r2SCAN gives CaNi2Ge2 in I4/mmm a Bader partial charge averaged over Ca sites of 1.41 e, a Bader partial charge averaged over Ni sites of -0.30 e and a Bader partial charge averaged over Ge sites of -0.41 e. r2SCAN gives Ba2PdZn3 in Fmmm, No. 69 a Bader partial charge averaged over Ba sites of 1.19 e, a Bader partial charge averaged over Pd sites of -1.08 e and a Bader partial charge averaged over Zn sites of -0.43 e. r2SCAN+rVV10 shifted to the HSE06 gap gives PtC10N2H8Cl2F2 in P-1 a refractive index n at 12° from [100] (λ = 589 nm) of 1.67, an index of refraction at 27° to the b-axis for a wavelength of 589 nm of 1.95 and a 589 nm refractive index for polarization 62° off the c-axis of 2.04. r2SCAN predicts that TaZn2 in Fd-3m, No. 227 has a mean atomic volume of 14.5 Å³ per atom. r2SCAN gives Y6ZnS4 in Cmcm, No. 63 a mean atomic volume of 23.0 Å³ per atom. r2SCAN gives SrRhIrSi2 in I-4m2 an occupation n_4d per Rh atom of 8.5, a Rh 4d-band center vs. EF (occupied states) of -3.40 eV, an occupation n_5d per Ir atom of 8.2, an Ir 5d-band center vs. EF (occupied states) of -3.62 eV, an occupation n_3p per Si atom of 2.9 and a Si 3p-band center vs. EF (occupied states) of -3.86 eV. r2SCAN+rVV10 gives Cd4Te3Se in P-43m, No. 215 an occupation n_4p per Se atom of 5.2 and a centre of gravity of the occupied Se 4p states with respect to the top of the valence band of -2.36 eV. r2SCAN gives Mg2PtCu in Fm-3m, No. 225 a Pt 5d PDOS at EF (states/eV/Pt atom) of 0.19 and a Cu 3d PDOS at EF (states/eV/Cu atom) of 0.066. HSE06 gives Ba4UN4 in C2/m, No. 12 a calculated E_gap of 0.00 eV. r2SCAN predicts that Ba2Mg3Sn4 in C2/m has a density of states at the Fermi level with spin-orbit coupling of 0.30 per eV per atom. r2SCAN gives Tb2CuGe6 in Amm2, No. 38 a hyperbolic window width of 0.00 eV and an average interband ε₂ between 800 and 2500 nm of 51. r2SCAN gives Pt6CuZn10 in P-31m, No. 162 a Fermi-level density of states of 0.29 per eV per atom.